PET-MAD-S 1.6 (machine-learned potential) gives Pb4SSeTe2 (P2/m) a bulk modulus K of 45 GPa. PBEsol predicts that InN4ScY2 (P2/m) has a bulk modulus K of 180 GPa. MACE-MPA-0 (machine-learned potential) predicts that VTaGe2 (R-3m) has a bulk modulus K of 135 GPa. PBEsol gives B1 lead monoselenide a bulk modulus K of 54 GPa. When it is measured, the bulk modulus is 54 GPa (cubic, from elastic constants). MACE-MPA-0 (machine-learned potential) predicts that CuO2Zn (P4/mmm) has a bulk modulus K of 181 GPa. SevenNet-0 (machine-learned potential) gives Cd3Mg2O8Zn3 (P3m1) a bulk modulus K of 107 GPa. MACE-MPA-0 (machine-learned potential) gives BaNbO4Sr (I4mm) a bulk modulus K of 99 GPa. PBE predicts that cubic diamond (carbon) has a bulk modulus K of 436 GPa. In the lab, C (Fd-3m) shows a bulk modulus of 444.8 GPa (diamond, single crystal, 298 K, from measured c11 and c12, Brillouin scattering). r2SCAN+D3(BJ) predicts that aluminum monophosphide (Pa-3) (in the AlAs lattice) has a bulk modulus K of 53 GPa. Experimentally, unstrained AlP (F-43m) has a bulk modulus of 95 GPa. BLYP predicts that PbSiSn2 (P-4m2) has a bulk modulus K of 31 GPa. PET-OMAD-S (machine-learned potential) gives GeSi3Sn3 (Cm) a bulk modulus K of 59 GPa. MACE-MPA-0 (machine-learned potential) gives magnesium germanium nitride (R3m) a bulk modulus K of 123 GPa. PET-OMAD-S+D3(BJ) (machine-learned potential) predicts that CuAu-ordered GaP0.5As0.5 has a bulk modulus K of 75 GPa. PET-OMat-S (machine-learned potential) predicts that CoCu2Ni2 (R-3m) has a bulk modulus K of 173 GPa. optB88-vdW gives SnSiGe2 (P-4m2) (remark: doubtful: differences from other cells or methods may come from unequal k-meshes, smearings or other settings) a bulk modulus K of 56 GPa. PBE predicts that CaSi2 (P4332) (on the lattice of SrSi2) has a bulk modulus K of 43 GPa.